Simulation summary

* Ba3MgGe2 (#72): HSE06 with spin–orbit coupling undoped Seebeck coefficient (300 K) -286 μV/K, undoped Seebeck coefficient (600 K) -180 μV/K, undoped Seebeck coefficient (900 K) -138 μV/K